Calculated properties

| compound | space group | case | method | result |
|---|---|---|---|---|
| Sr2Ca2S3O | Imm2 | - | vdW-DF-C09 | energy of formation -2.5 eV per atom |
| LaNiSiN | P4/nmm | (1 0 0)-oriented surface, 3.8 Å film | optB86b-vdW | density of states within about 0.2 eV of the Fermi level 0.346 states/eV per atom |